{"formula": "diamond cubic Si", "sg": "Fd-3m", "case": "Au on Si's site next to interstitial Na, net spin 0 μB at charge 0 and 1 μB at charge -1, in a metastable form at charge 0", "xc": "DD-r2SCAN + one-dimensional multiphonon theory with HSE06 coupling", "remark": "the spin is unsure; a lower electronic state was found; the carrier changes its orbital on the way; other routes probably dominate; such values missed their lab check badly, and real capture can be far faster", "direct multiphonon electron capture cross-section at 300 K, charge state 0 [cm²]": 9.5e-21}
{"formula": "beta-Ga2O3", "sg": "C2/m, no. 12", "case": "rhenium-for-gallium substitution (Re_Ga), charge +1, spin 3/2, on the Ga site with 6 O at a mean 2.00 Å, about Cs symmetry, nucleus: Ga with 4 O at 1.83 to 1.86 Å, 3.39 Å from the atom with the most spin, mean of 2 alike", "xc": "HSE06", "remark": "the isotropic part lacks core polarization", "⁶⁹Ga principal hyperfine coupling constant (smallest in magnitude) [MHz]": 19.9, "intermediate-magnitude principal value of the ⁶⁹Ga hyperfine tensor [MHz]": 20.1, "largest-magnitude principal value of the ⁶⁹Ga hyperfine tensor [MHz]": 23.7}
{"formula": "amorphous Ga-Zn oxide (Ga:Zn = 5:1)", "case": "O atom (neighbours Ga at 1.83 Å (which has 4 O), Ga at 1.87 Å (5 O), Zn at 2.07 Å (5 O)), defect-free, quenched sample 2, 1 eV broadening, energy scale calibrated to ZnO's measured peak", "xc": "r2SCAN with a full core hole", "remark": "not checked against measurements; a learned potential made the glass", "maximum cross-section σ_max of the 1st of 2 O K-edge absorption peaks [Mb]": 1.10, "X-ray absorption cross-section σ at the 2nd of 2 O K-edge peaks [Mb]": 1.31}
{"formula": "low quartz (SiO2)", "case": "zirconium–oxygen defect pair (Zr_Si–O_i), spin magnetic moments of 2 and 1 μB in charge states +2 and +1, respectively", "xc": "HISS", "remark": "it has rearranged away from the named sites; such values missed their lab check", "reorganisation energy λ for q = +1, starting at the q = +2 equilibrium geometry [eV]": 2.13}